Compound; Space group; System; Theory; Remark; Result; measured
CdZnSb4; F222; (110) surface, 9.2 Å film; GGA-PBE; -; "average nearest-neighbor distance 2.769 Å; distance between the top and bottom atomic planes of the slab 9.036 Å; shortest nearest-neighbor distance 2.620 Å"; -
PbSnSSe; No. 160; -; r²SCAN; doubtful: the gap is so narrow that the bands may be inverted; directionally averaged hole effective mass (harmonic mean) 0.104 m_0; -
InAlAsSb; No. 160; neutral indium-on-arsenic antisite (In_As), 28-atom supercell; AM05; -; electronic density of states near the Fermi level (within about 0.4 eV) 0.428 states/eV per atom; -
Y2Bi2Se3Te3; Cm; -; LDA; -; average electron effective mass 0.19 m_0; -
(001) diamond cubic Si surface; -; slab thickness 21.7 Å, H-passivated; GGA-PBEsol; -; "nucleus-to-nucleus film thickness excluding hydrogen atoms 20.32 Å; closest contact distance among atoms other than hydrogen 2.341 Å"; -
wurtzite GaAs; P63mc; (11-20) surface, 6.0 Å film; PW91; -; surface energy per unit area 0.53 J m⁻²; GaAs (zinc-blende, F-43m): surface energy = 0.86 J/m² ((110) face)
(101̄1) Mn₄Cu surface; No. 166; 4.2-Å-thick slab; GGA-PBE; doubtful: it includes the strain energy of another functional's geometry; surface energy per unit area 3.13 J m⁻²; -
Ge2SeTe; P21/m; sheet, 2 layers; rev-vdW-DF2; doubtful: the cells may differ in a second way, such as a distortion that only some of them made, so their differences needn't come from the stated change; average layer-to-layer distance 11.82 Å; -
(111) L12 Fe₃Pd surface; -; 6.5-Å-thick slab; GGA-PBE; -; surface energy per unit area 1.84 J m⁻²; -
Ru; -; film with its surfaces parallel to the (101̄0) planes, t ≈ 7 Å, outermost Ru atoms replaced with Ir; revPBE; -; electronic density of states near the Fermi level (within about 0.2 eV) 1.029 states/eV per atom; -
TiV₃CoPd₃Si₄; No. 6; -; GGA-PBEsol; -; "electronic density of states near the Fermi level (within about 0.4 eV) 0.738 states/eV per atom; DOS spin polarization near EF 11.35 %; largest on-site spin moment 0.425 μB; E_mix (ref. TiV₃Co₄Si₄ and TiV₃Pd₄Si₄, both Pm) 15.89 meV/atom"; -
Sc2InN3; P21/m; (100) surface, 5.5 Å film; GGA-PBEsol; -; "average nearest-neighbor distance 2.092 Å; distance between the top and bottom atomic planes of the slab 4.178 Å; shortest nearest-neighbor distance 2.016 Å"; -
V₂CO₂; -; substitutional scandium on the vanadium site (Sc_V) in a sheet, 1-in-8 replacement; r²SCAN; -; "electronic density of states near the Fermi level (within about 0.4 eV) 0.445 states/eV per atom; DOS spin polarization near EF 46.40 %; net magnetic moment of the simulation cell (spin only) 3.39 μB; largest on-site spin moment 0.851 μB"; -
ZrSnS₄; No. 10; ultrathin sheet, 2-layer; optB88-vdW; -; electron affinity 6.48 eV; -
SnSi5; P2/m; -; GGA-PBEsol; doubtful; "arithmetic mean of the Voigt and Reuss shear moduli 50.51 GPa; Young's modulus (Voigt–Reuss–Hill average) 125.6 GPa; polycrystalline Poisson's ratio ν (Hill average) 0.243; Vickers hardness (empirical model) 7.628 GPa; vL (polycrystal) 6.765 km/s; S-wave velocity of the polycrystalline material 3.942 km/s"; -
ordered W₀.₅Mo₀.₅N; No. 156; substitutional oxygen on the nitrogen site (O_N) (site 4 of 4), 6.25% O substitution; LDA; -; "a-axis length 2.818 Å; unit cell dimension c 11.36 Å; mean dopant–neighbour distance over the 6 closest atoms 2.193 Å; relative variation of the volume per atom 0.254 %"; -
CoCu₃; No. 221; -; TPSS; -; net magnetic moment μ 0.36 μB/atom; -
PtNi₂CuAl₆; No. 156; substitutional tin on the aluminum site (Sn_Al) (next to 6 Ni), 1-in-18 replacement; GGA-PBEsol; -; electronic density of states near the Fermi level (within about 0.4 eV) 0.215 states/eV per atom; -
Pb₃Sn₂Se₅; No. 12; -; PET-OMat-S (machine-learned potential); -; formation energy -0.51 eV per atom; -
GeSi₂N₄; No. 160; -; HSE06; -; "computed widest DOS gap near the Fermi level EF 3.961 eV; computed E_LUMO − E_HOMO 3.961 eV"; -
LiFeI₄; No. 12; ultrathin sheet, layer count 1; rev-vdW-DF2; -; work function 5.93 eV; -
Y₂PBrCl₂; No. 47; -; GGA-PBE; doubtful; electronic density of states near the Fermi level (within about 0.4 eV) 0.227 states/eV per atom; -
InGaS2; R3m; sheet, 1 layer; PBE+D2; doubtful; IP 6.21 eV; -
ordered PtS₀.₅Se₁.₅; No. 156; substitutional antimony on the selenium site (Sb_Se) (site 1 of 3), 1-in-12 replacement; MACE-MPA-0 (machine-learned potential); doubtful: it includes the strain energy of another functional's geometry; ΔE_sub 0.19 eV; -